First-principles data

r2SCAN predicts that AlCoNb (space group Pnma) has a density of 6.73 g/cm³, an energy above competing phases of 214 meV/atom, a cohesive energy of 5.15 eV/atom and a states at Fermi level of 0.77 per eV per atom. HSE06 gives IrSi2 (space group C2/m) a calculated band gap of 0.00 eV. r²SCAN+rVV10 gives NbLi2KS4 (space group I-42m) a density-of-states mass of the electrons of 1.98 mₑ, a density-of-states mass of the holes of 2.39 mₑ, an electrons' least distance to the next band, among the states near their edge of 0.06 eV, an electron mass in the lightest direction of 1.06 mₑ, an electron mass in the heaviest direction of 2.85 mₑ and a distance from the electrons' edge to the other spin's of 0.00 eV. r2SCAN predicts that the (20-21) surface of Ta7N9 (space group P321) has a surface energy of 2.12 J/m². r2SCAN gives TlOsHf2 (space group P4/mmm) a net magnetic moment of 0.00 μB per atom. r²SCAN+U predicts that WNb15Ni8O48 (space group P1) has a calculated band gap with spin-orbit coupling of 1.73 eV. r2SCAN predicts that a Sc4Ge2AsSe(01-15) slab (space group R-3m) has a surface energy of 0.96 J/m². r²SCAN+rVV10 predicts that HfCs2O3 (space group Pnma) has a density of 5.53 g/cm³, an energy above competing phases of 136 meV/atom and a cohesive energy of 5.42 eV/atom.